Calculated properties

We ran r2SCAN on NbNi$_6$Ga in P4/mmm and found that its volume is 11.5 Å³/atom.
We ran r2SCAN on TiPd$_6$Al$_5$ in Immm and found that its volume is 14.5 Å³/atom.
When TaV$_2$Ga in P4/mmm is calculated with r2SCAN, the volume is 15.2 Å³/atom.
When Ba$_2$ZnGa$_3$Al$_4$ in P-4m2 is calculated with r2SCAN, the volume is 22.5 Å³/atom.
When SrPt3Cu2 in P6/mmm is calculated with r2SCAN, the volume is 17.4 Å³/atom.
When Y$_2$MoMnSi$_2$C in Cm is calculated with r2SCAN, the volume is 16.9 Å³/atom.
We ran r2SCAN on ScMn4Ga8 in I4/mmm and found that its volume is 15.1 Å³/atom.
When Mg$_8$Au in I4/mmm is calculated with r2SCAN, the volume is 20.9 Å³/atom.